| Crystal | Space group | Case | Functional | Remark | Highest zone-center phonon [cm-1] |
|---|---|---|---|---|---|
| tetragonal Ca2MgHgP4 (calcium magnesium mercury phosphide) | I-4m2, no. 119 | - | MACE-MPA-0 (machine-learned potential) | without LO-TO splitting | 296 |
| monoclinic Sr2RuCoO6 (strontium ruthenium cobalt oxide) | C2/m, no. 12 | - | SevenNet-0 (machine-learned potential) | without LO-TO splitting | 580 |
| monoclinic Pd-Ni-In compound Pd2Ni3In2 | C2/m, no. 12 | - | DFT (PBEsol) | without LO-TO splitting | 218 |
| tetragonal Mn2CoSi (manganese cobalt silicide) | I4/mmm, no. 139 | - | DFT (PBEsol) | doubtful; without LO-TO splitting | 362 |
| cubic Y4NO3 | Pm-3m, no. 221 | - | SevenNet-l3i5 (machine-learned potential) | without LO-TO splitting | 374 |
| CuZn2Ge | P63/mmc | - | MACE-MPA-0 (machine-learned potential) | without LO-TO splitting | 204 |
| RbZn4As3 | P4/mmm | +0.5% biaxial strain in the (001) plane | DFT (PBEsol) | without LO-TO splitting | 225 |
| C4H12Br4CuN2 | C2/c | at 3 GPa | r2SCAN+D3(BJ) | without LO-TO splitting | 3268 |
| TaNb2WCo8 | P3m1 | - | DFT (PBEsol) | without LO-TO splitting | 387 |
| VMo6Cr | Cmmm | - | hybrid DFT (HSE06) | without LO-TO splitting | 301 |
| tetragonal BaVNiP2 (barium vanadium nickel phosphide) | I-4m2, no. 119 | - | DFT (PBEsol) | without LO-TO splitting | 419 |
| Pb4CdSe5 | I4/mmm | - | MACE-MPA-0 (machine-learned potential) | without LO-TO splitting | 179 |